First-principles data

Q: What does r²SCAN give for the (100) face of YAgS2 (C2) (6.6 Å slab)?
A: The γ_surf is 0.57 J m⁻².

Task: estimate the HISS result for the (100) face of PdIn (C2/m) (17.7 Å slab) (remark: doubtful: it includes the strain energy of another functional's geometry).
Answer: γ_surf 1.43 J m⁻²

Task: estimate the WC result for the (001) face of Li9BiSb2 (Immm) (13.9 Å slab) (remark: doubtful: it includes the strain energy of another functional's geometry).
Answer: γ_surf 0.67 J m⁻²

Q: What does HSEsol give for the (11-20) face of Bi2SbTe (R-3m) (11.5 Å slab) (remark: doubtful: it includes the strain energy of another functional's geometry)?
A: The γ_surf is 0.30 J m⁻².